Formula  Theory  Remark  Energy difference ΔE with respect to the P42/mnm phase [meV atom⁻¹]
CO2-III  GAM  doubtful: it includes the strain energy of another functional's geometry  0.74